At the r2SCAN level, the indium gallium antimonide In2GaSb3 (space group Imm2) shows a harmonic average of the effective mass of holes over crystal directions of 0.053 m_e.